With r²SCAN, we obtain for S_Si at the NiSi(212)/Si(001) interface (1.69 × 10¹⁴ atoms per square centimeter) (remark: a lone dopant may differ; an idealized interface; this method failed its lab check) an electron barrier height of 0.32 eV and a φB,p of 0.46 eV.
Calculations on hexagonal Hf(0001)/fluorite CaF₂(111) with r²SCAN+rVV10 (remark: this method failed a lab check: work of separation) yield an ideal work of separation (W_sep) of 0.52 J m-2.
Calculations on tetragonal Si₃Ge(112) [diamond structure (110)] on a rhombohedral CaPdF₆(011̄2) substrate with r²SCAN+rVV10 with HSE06 band edges yield a VBO (Si₃Ge relative to CaPdF₆) of 3.20 eV and a CBO (Si₃Ge relative to CaPdF₆) of -0.41 eV.
With r²SCAN+rVV10 with HSE06 band edges, we obtain for rhombohedral PrAlO₃(112̄0) on a rhombohedral GeTe(112̄0) substrate (remark: 4f levels left out) a VBO (PrAlO₃ relative to GeTe) of -3.64 eV and a CBO (PrAlO₃ relative to GeTe) of 1.10 eV.
Calculations on the GaN/Ga₂O₃ interface with r²SCAN with hybrid band edges (remark: a learned potential made the glass; this method failed a lab check: barrier for electrons) yield a conduction band offset (CBO, Ga₂O₃ relative to GaN) of 0.447 eV. When the interface of GaN with Ga2O3 is measured, the conduction band offset is 0.1 eV (Ga2O3's edge is the higher, polycrystalline Ga2O3, by oxidation, XPS Kraut method).
With r²SCAN, we obtain for crystalline TaZn on top of Al₂O₃, with 4.5 interfacial O atoms per nm² (remark: a learned potential made the glass; this method failed its lab check) a gate electrode EWF of 4.394 eV.
With r²SCAN+rVV10, we obtain for P63/m Si3N4(0001) on Fm-3m HgF2(111) an ideal work of separation (W_sep) of 3.08 J m-2, a minimum distance across the interface d_min of 1.60 Å and an interface dipole potential of -0.34 eV.
With r²SCAN, we obtain for the α-FeSi₂–Si(110) interface, with segregated Sc an interfacial energy of 0.58 J m-2.